First-principles data

DFT-PBEsol gives germanium telluride (GeTe) in No. 160 (polar rhombohedral structure, in uniaxial strain normal to (0001), lateral lattice held) (remark: not checked against measurements; the functionals may not fail in the same way) a uniaxial-strain ideal strength σ_ideal at the first Cauchy stress maximum of 3.70 GPa and a critical engineering strain εc at peak tensile stress of 18 %.